Computed values

With PBEsol, we obtain for a Co_Al center in Al3Sc (Pm-3m, cubic) (remark: not checked against measurements; it's magnetic in only some functionals) a formation energy relative to that of Co's most stable site (extreme Al-rich limit, where a native defect costs no energy) of 0.61 eV, a formation energy relative to that of Co's most stable site (extreme Sc-rich limit, where a native defect costs no energy) of 0.00 eV and a formation energy relative to that of Co's most stable site (chemical potentials midway between their two extremes) of 0.00 eV.